DFT results

Formula & Space group & System & Functional & Remark & Result \\
\hline
β-HfMo2O8 & C2/c & +1% biaxial strain in the (001) plane & PBEsol & without LO-TO splitting & highest zone-center phonon frequency 1004 cm⁻¹ \\
ordered TiNbSe₀.₅S₀.₅ & No. 74 & - & vdW-DF-cx & doubtful: it includes the strain energy of another functional's geometry & energy of mixing from TiNbSe and TiNbS in the P4/nmm structure 7.417 meV/atom \\
LiBa₄CuC₂O₁₀ & No. 121 & - & PET-OMAD-S+D3(BJ) (machine-learned potential) & without LO-TO splitting & highest zone-center phonon frequency 1432 cm⁻¹ \\
Ta₃Ru & No. 123 & - & r²SCAN & - & density of states within about 0.2 eV of the Fermi level 0.375 states/eV per atom; mean Fermi velocity 6.191 10⁵ m/s; shear modulus (Hill average) 97.90 GPa; Young's modulus (Hill average) 258.5 GPa; elastic constant C11 358.6 GPa; elastic constant C12 207.4 GPa \\
MgZn2SeTe2 & P3m1 & - & PBEsol & - & hole mass (harmonic mean over directions) 0.243 m_e; shear modulus (Hill average) 19.26 GPa; Young's modulus (Hill average) 50.95 GPa; elastic constant C11 76.65 GPa; elastic constant C12 32.97 GPa \\
ZrTi3Ta4Si4 & Amm2 & - & TM & doubtful: it includes the strain energy of another functional's geometry & formation energy -0.6 eV per atom \\
Hf₂Nb₂Cu & No. 139 & - & r²SCAN & - & resistivity from phonons at 300 K (in the basal plane) 24.63 μΩ cm; resistivity from phonons at 300 K (along c) 62.36 μΩ cm; electron-phonon coupling constant λ 0.638; electrons' mean free path at 300 K 3.329 nm \\
Ca2Ni3 & P-3m1 & - & PET-OMat-S (machine-learned potential) & without LO-TO splitting & highest zone-center phonon frequency 281 cm⁻¹ \\
GaGe₂SbSe₅ & No. 156 & - & optB88-vdW & - & formation energy -0.3 eV per atom \\
Ti₂MoC₂Si & No. 186 & - & WC & - & calculated band gap 0.0 eV \\
chalcopyrite AgGaS₂ & No. 122 & - & PET-MAD-S 1.6 (machine-learned potential) & - & lowest optical phonon at the zone centre (negative if imaginary) 40.26 cm⁻¹ \\
ordered Ba₀.₂₅Ca₀.₇₅O & No. 194 & - & PBEsol & - & hole mass (harmonic mean over directions) 0.690 m_e; shear modulus (Hill average) 43.62 GPa; Young's modulus (Hill average) 113.5 GPa; elastic constant C11 152.8 GPa; elastic constant C12 80.92 GPa; elastic constant C13 36.43 GPa \\
ordered MgSn₂Se₂.₅Te₀.₅ & No. 156 & - & PBEsol & - & calculated band gap 0.0 eV \\
ordered In₀.₂Ga₀.₈As₀.₄Sb₀.₆ & No. 44 & +1% (001) biaxial strain & HISS & - & calculated smallest direct gap 0.807 eV; energy relative to the unstrained cell 1.750 meV/atom; mean in-plane stress, positive in tension 1.028 GPa \\
Nb₃Au₂ & No. 139 & - & PBEsol & - & density of states within about 0.2 eV of the Fermi level 0.677 states/eV per atom; Drude plasma energy (mean over directions) 4.392 eV; Drude plasma energy (in the basal plane) 4.711 eV; Drude plasma energy (along c) 3.671 eV; resistivity times mean free path, ρλ (mean over directions) 11.75 10⁻¹⁶ Ω m²; resistivity times mean free path, ρλ (in the basal plane) 10.33 10⁻¹⁶ Ω m² \\
ordered In₀.₄Al₀.₆P & No. 160 & - & r²SCAN & doubtful & mean lattice thermal conductivity at 300 K 33.87 W/(m K); lattice thermal conductivity along the c axis at 300 K 17.56 W/(m K); mean lattice thermal conductivity at 300 K with a single isotope of each element 33.97 W/(m K) \\
SnSiGe4N8 & Pm & - & r²SCAN & doubtful & hole mass (harmonic mean over directions) 4.524 m_e \\
MoPt3 & R-3m & - & PBEsol & - & lowest optical phonon at the zone centre (negative if imaginary) 53.68 cm⁻¹ \\
CaFeMnP₂ & No. 119 & - & HSE06 & - & formation energy -0.2 eV per atom \\
Rb₅AuO₂Te & No. 123 & - & PET-OMAD-S (machine-learned potential) & without LO-TO splitting & highest zone-center phonon frequency 584 cm⁻¹ \\
Ga₂Al₂B₃As₇ & No. 119 & - & PBEsol & - & volume 19 Å³ per atom \\
ordered FrKBr₁.₅Cl₀.₅ & No. 6 & - & PBEsol & - & mean electronic relative permittivity 2.692; long-wavelength refractive index (mean over directions) 1.641 \\
ordered Pd₄Te₀.₅S₀.₅ & No. 81 & -2.4% (001) biaxial strain & PBEsol & - & density of states within about 0.2 eV of the Fermi level 0.448 states/eV per atom; energy relative to the unstrained cell 7.694 meV/atom; mean in-plane stress, positive in tension -3.164 GPa \\
ordered BeCd₀.₅Zn₁.₅Te₃ & No. 156 & - & PET-OMat-S (machine-learned potential) & - & elastic constant C44 16.60 GPa; Poisson's ratio (Hill average) 0.298; longitudinal speed of sound in a polycrystal 3.651 km/s; transverse speed of sound in a polycrystal 1.958 km/s; elastic Debye temperature 213.6 K \\